Calculated properties

Crystal & Symmetry & System & Functional & Remark & Result \\
\hline
Nb2N & No. 162 & N-site Pt (Pt_N), the lowest of the inequivalent sites & optB86b-vdW on r2SCAN geometries & not checked against measurements & solution energy of Pt relative to bulk Pt and N2 6.95 eV \\
Ta4N5 & No. 87 & interstitial Mg atom (Mg_i) & optB86b-vdW on r2SCAN geometries & not checked against measurements & E_sol(Mg) vs. bulk Mg -0.51 eV \\
WC & No. 187 & interstitial Pt atom (Pt_i) & optB86b-vdW on r2SCAN geometries & not checked against measurements; it pushes an atom of C off its site & E_sol(Pt) vs. bulk Pt 11.67 eV \\
OsAl & Pm-3m & Na on Al's site, rich limits set by the pure elements or spontaneous vacancies, ignoring other compounds & PBEsol on r2SCAN geometries & not checked against measurements & Na impurity formation energy in the Os-rich limit, referenced to bulk Na 4.11 eV; Na impurity formation energy in the Al-rich limit, referenced to bulk Na 4.82 eV \\